Computed values

When ZrPd2Zn (Pmmn) is calculated with r2SCAN, the magnetization M is 0.0 μB/atom.

When Ni3Sn (P6_3/mmc) is calculated with r2SCAN, the ρ is 9.77 g/cc, the formation energy ΔEcp relative to the most competing phases is 8 meV atom⁻¹, the atomization energy per atom is 4.43 eV per atom and the DOS at the Fermi level is 0.51 per eV per atom.

When the (0001) surface of In6MoO12 (R-3) is calculated with r2SCAN, the surface formation energy is 0.7 J m⁻².

We ran r2SCAN on the (11-1) surface of Sc2Mn3Ir (C2/m) and found that its surface formation energy is 1.9 J m⁻².

We ran r2SCAN+U on the (0001) surface of LiTaO2 (P63/mmc) and found that its E_vac − E_VBM is 1.6 eV.

We ran HSE06 on Ba3SrMo4O16 (P1) and found that its computed bandgap is 5.6 eV.

When Ba8Sr2Au3IrO16 (Pmm2) is calculated with r2SCAN, the computed bandgap is 0.8 eV.

When BaCrN2 (P4/nmm) is calculated with r2SCAN, the mean atomic volume is 15 Å^3/atom.

When the (0001) surface of Mg3Nb6O11 (P-3m1) is calculated with the study of adsorption in HSE06+D4 (starting from r2SCAN's structures), the H* adsorption energy ΔE_ads (hybrid DFT, HSE06+D4) is -0.85 eV.

When Cu8Ti15SnO40 (P1) is calculated with HSE06 (remark: the magnetic order is undecided), the maximum on-site magnetic moment is 0.76 μ_B, the spontaneous magnetization is 0.00 T and the energy of the lowest non-ferromagnetic order relative to the ferromagnetic state is -7 meV per magnetic atom.

When AgCd2InS4 (Cm) is calculated with an optimally tuned hybrid with spin-orbit coupling, the computed bandgap is 1.6 eV.

When Al_i in skutterudite cobalt triphosphide is calculated with r2SCAN, the Al binding energy (one added atom) is -2.01 eV, the voltage for inserting one aluminum atom is -0.67 V, the volume change on inserting one Al atom is 6.1 Å³ and the change in the cell's net magnetic moment due to a single aluminum interstitial is 0.00 μ_B.

We ran r2SCAN+rVV10 on Na3TlBr6 (P2_1/c) and found that its E_form is -1.3 eV per atom.

We ran r2SCAN on the (130) surface of ZrRhCu (Cmcm) and found that its work function φ is 4.0 eV.

We ran r2SCAN+rVV10 on Pb2CdO2I2 (C2/m) and found that its ρ is 7.59 g/cc, its formation energy ΔEcp relative to the most competing phases is -15 meV atom⁻¹ and its atomization energy per atom is 3.41 eV per atom.

When the (100) surface of Zr8N5 (P-4m2) is calculated with r2SCAN+rVV10, the surface formation energy is 1.9 J m⁻².

We ran r2SCAN on Sr2LaPt (Pnma) and found that its mean atomic volume is 37 Å^3/atom.

We ran r2SCAN on Ti47In16Sn (Cm) and found that its incompressibility is 100 GPa.

We ran r2SCAN on the (10-10) surface of Hf3MnFe8 (P3m1) and found that its surface formation energy is 2.4 J m⁻².

We ran r2SCANh on YMoO3 (Pnma) and found that its computed bandgap is 2.5 eV.

We ran r2SCAN on the (101) surface of CaPdZn (Pnma) and found that its work function φ is 2.8 eV.

When the (011) surface of cementite-type triiron boride is calculated with RPBE (remark: on (011), nearest to Fe), the Ea(H2(g) dissociative adsorption, RPBE) is 0.03 eV and the transition-state energy ETS for dissociative adsorption of H2 with the RPBE functional is 0.03 eV.

When the (150) surface of TaWB (Cmcm) is calculated with r2SCAN, the work function φ is 4.8 eV.

When Ga8As7N (F-43m) is calculated with r2SCAN+rVV10, the elongation of the Wulff shape is 1, the Wulff shape flatness is 1, the ⟨γ⟩_Wulff is 0.74 J m⁻², the 5 nm particle formation energy is -0.215 eV per atom and the Wulff crystal sphericity is 0.92.

We ran r2SCAN+rVV10 on Zr3Te2S4 (P-3m1) and found that its E_form is -1.5 eV per atom.

We ran r2SCAN, against HSE06's band edges on Cu_Ga in CuGaSeS (I2_12_12_1) and found that its depth of the defect's deepest level from the nearer band edge is 0.68 eV.

We ran r2SCAN on Na2SO3 (P-3) (no spin) and found that its ρ is 2.69 g/cc and its atomization energy per atom is 4.08 eV per atom. Experiment gives Na2SO3 (P-3) a density of 2.633 g/cm³ (288 K) and a cohesive energy of 2364 kJ/mol, or 4.0835 eV per atom (enthalpy of atomisation at 298.15 K).

We ran r2SCAN on the (12-32) surface of rhombohedral LaGaO3 (R-3c) and found that its surface formation energy is 1.2 J m⁻².

We ran r2SCAN on La4WSi5O18 (Pm) and found that its E_form is -3.2 eV per atom.

When CaY2O4 (Pnma) (carriers: both) is calculated with HSE06 with spin-orbit coupling where it matters, over all directions, the average electron effective mass is 0.90 m_e.

When perovskite gadolinium chromite is calculated with r2SCAN+U, the E_form is -3.2 eV per atom.

When the (101) surface of ScPdGa (Pnma) is calculated with PBEsol, the surface formation energy is 1.4 J m⁻².